Simulation summary

Q: What does PET-OMat-S (machine-learned potential) give for monoclinic GaAl₃P₂As₂ in Pm ((001) biaxial strain, ε = -1%)?
A: The energy relative to the unstrained cell is 2.146 meV/atom and the mean in-plane stress, positive in tension is -1.567 GPa.